At the PBEsol ΔSCF on r²SCAN+rVV10 geometries level, a surface Cu atom (bonded to O, and to O of the adsorbate; 0.5 Å below the adsorbate-free surface's top heavy atom; one of 2 alike) beside reacted 2,2,6,6-tetramethyl-3,5-heptanedione (enol) (split into C11H19O2 (on Cu) and H (on O)) on clean Cu2O(111) slab (coverage 0.81 per nm²) (remark: its lab check passed, but had no case like this; another termination may be more stable; the surface is metastable, as it has a lower form; includes a rearrangement of the slab; other products may be lower; less sure for a transition metal in a compound) shows a Cu 2p3/2 core-level shift with respect to the substrate line of 0.19 eV.